Calculations on an Al atom (bonded to 3 C, and to 3 Ru of the surface) of intact adsorbed AlMe3 on bare Ru(0001) (coverage 0.99 per nm²) with r²SCAN+rVV10 (remark: at best metastable, as a reacted form is lower) yield a smallest bond length d(Al–C) of 2.01 Å, a length of the longest aluminum–carbon bond of 2.11 Å, a distance from Al to the nearest surface Ru atom of 2.47 Å, a maximum Al–Ru bond distance to the substrate of 2.51 Å and a perpendicular height above the outermost heavy atom of the adsorbate-free substrate of 1.9 Å.